DFT results

## Hf2TaPt6 (Cmcm), gap: HSE06
r2SCAN, with independent particles results
thickness needed to block 193 nm light to OD 3: 40 nm
film refractive index at 193 nm: 1.65
k$_{film}$(193 nm): 2.69

## Tm-Mg compound Tm$_3$Mg$_{11}$ (Immm)
r2SCAN meta-GGA results
remark: 4f moments left out
net magnetic moment μ: 0.00 μ_B/atom

## tin tantalum molybdenum sulfide SnTa$_2$MoS$_6$ (P6$_3$22)
PBEsol, of the electrons alone, at long wavelengths results
index of refraction (n): 3.738
optical anisotropy Δn: 0.522

## hafnium tantalum phosphide HfTaP$_2$ (P6$_3$/mmc)
r2SCAN meta-GGA results
formation energy: -0.91 eV/atom

## magnesium cobalt oxide MgCo$_2$O$_4$ (Fd$\bar{3}$m)
r2SCAN+U+rVV10 results
average volume per atom: 9.4 Å³/atom

## Zn$_2$SnSiAs$_4$ (I$\bar{4}$2m)
r2SCAN+rVV10 results
ρ: 5.22 g/cc
atomisation energy per atom: 3.22 eV/atom

## hafnium zirconium oxide HfZr$_2$O (Pnna), (103) facet
r2SCAN meta-GGA results
work function: 3.62 eV

## gold silicide Au$_5$Si$_3$ (Pnc2)
r2SCAN meta-GGA results
ρ: 12.09 g/cc
decomposition energy (negative if stable): 36 meV atom⁻¹
atomisation energy per atom: 3.85 eV/atom
total density of states (TDOS) at E$_F$: 0.28 per eV per atom

## Y$_{15}$Bi$_4$Mg$_5$AsSe$_{15}$ (Pmm2)
r2SCAN+rVV10 results
elastic shear modulus: 40 GPa
Young modulus: 102 GPa

## zinc selenide Zn$_4$Se$_5$ (C2)
r2SCAN+rVV10 results
formation energy: -0.69 eV/atom

## Au$_3$Si$_4$P$_4$H (R3m)
r2SCAN meta-GGA results
computed smallest direct gap: 1.84 eV

## zinc cobalt telluride Zn$_7$CoTe$_8$ (Pmm2)
r2SCAN+rVV10 results
formation energy: -0.46 eV/atom